Simulation summary

MS-B86bl gives the (100) surface of LuCo2Ge2 (I4/mmm) (7.7 Å film) (remark: doubtful: it includes the strain energy of another functional's geometry) a surface energy of 2.00 J/m2.
HSE06 gives a neutral vacancy on the In sublattice (V_In) in CaAuAgIn (F4̄3m, #216) (32-atom cell, μi = μi(pure element)) (remark: doubtful: it includes the strain energy of another functional's geometry) a formation energy of 1.56 eV.
PBEsol gives C14 Laves phase BaMg₂ a density of states within about 0.4 eV of the Fermi level of 0.843 states/eV per atom.
r2SCAN predicts that a vanadium-for-W substitution in WN₂ (Fd3̄m, #227) (V doping level: 12.5%) has a lattice constant a of 8.469 Å, a mean distance from the doped site to its 4 nearest neighbours of 1.787 Å and a change in volume per atom of -1.207 %.
SevenNet-0 (machine-learned potential) predicts that MgCu₂GeS₃Se (Cm, #8) has a volume of 20.5 Å³/atom.
LDA predicts that ordered Ba₀.₅Ca₀.₅S(112̄0) (P6₃/mmc, #194) (6.2 Å thin film) (remark: doubtful: it includes the strain energy of another functional's geometry) has a surface energy of 0.87 J/m2.
PBEsol gives a neutral In-on-Sn antisite (4-fold site) in La2Rh4InSn3 (P-4m2) (30-atom cell, from the pure elements) a formation energy of 0.50 eV.
BEEF-vdW gives Hf substituting for Ti (site 2 of 3) in MgTi5Ni6 (C2/m) (1 in 10) (remark: doubtful: it includes the strain energy of another functional's geometry) a substitution energy of -0.03 eV.
r²SCAN+rVV10 gives a neutral vacancy on the P sublattice (V_P) (site 4 of 6) in ordered GaP₀.₇₅As₀.₂₅ (Pm, #6) (32-atom cell, μi = μi(pure element)) (remark: doubtful: it includes the strain energy of another functional's geometry) a formation energy of 3.69 eV.
r2SCAN predicts that Sc₂CoSi₂ (P4/mbm, #127) has a lattice constant a of 6.138 Å, a lattice constant c of 4.183 Å, a density of 4.321 g/cm³, a mean distance to the nearest neighbour of 2.485 Å and a shortest distance between two atoms of 2.372 Å.
PBEsol predicts that a neutral vacancy on the U sublattice (V_U) in Ba₂UNiO₆ (Fm3̄m, #225) (periodic cell with 40 atoms) has a mean outward shift of the defect site's first shell of neighbours of 0.228 Å and a largest shift of a host atom of 0.266 Å.
HSE06 predicts that an In-for-Zn substitution (In_Zn) (5-fold site) in SrRh₂Zn₂ (Fmmm, #69) (substitution level 1/12) has a substitution energy of -0.34 eV.
r2SCAN predicts that Ni₅Sn(100) (Cmmm, #65) (5.5 Å thin film) (remark: doubtful) has a work function of 4.72 eV.
LC-ωPBE predicts that FrCsTeCl₆ (F4̄3m, #216) has a calculated band gap of 8.11 eV.
r2SCAN gives NaVF₄(001) (P2₁/c, #14) (11.0 Å thin film) a net magnetic moment of 0.33 μB/atom.
rMS-RPBEl predicts that a Hg-for-Al substitution (Hg_Al) in Heusler TaCo₂Al (substitution level 1/8) (remark: doubtful: it includes the strain energy of another functional's geometry) has a substitution energy of 2.32 eV.
r²SCAN+SOC gives a Bi-for-Cd substitution (Bi_Cd) in chalcopyrite CdGeAs₂ (substitution level 1/8) (remark: doubtful: it includes the strain energy of another functional's geometry) a substitution energy of 2.13 eV.
HSE06 predicts that BSiGeAs (P-4) has a calculated band gap of 0.59 eV.
r2SCAN predicts that a Re-for-Bi substitution (Re_Bi) in Bi₂Ge₃O₉ (P6₃/m, #176) (substitution level 1/4) (remark: doubtful: two programs disagree under PBEsol) has a largest spin moment on one atom of 1.165 μB.
HSE06 gives Ti₃C₂O (C2/m, #12) a density of states within about 0.4 eV of the Fermi level of 0.253 states/eV per atom.
r²SCAN+rVV10+SOC gives ZrPtSe₄ (C2/m, #12) (remark: doubtful) a mean electron effective mass of 0.56 m_e.
HSE06 gives Mg₄RhNi(110) (P4/mmm, #123) (4.4 Å thin film) a calculated band gap of 0.00 eV.
PBEsol predicts that Rb₂WClI₃Br₂ (Cm, #8) (remark: doubtful: the cell and its end members may not have kept one structure) has an energy of mixing from Rb2WClBr5 and Rb2WClI5 in the I4mm structure of 3.410 meV/atom.
PBEsol predicts that LaRh₂CoB (P2/m, #10) has a lattice constant a of 4.052 Å, a lattice constant b of 4.212 Å and a lattice constant c of 4.212 Å.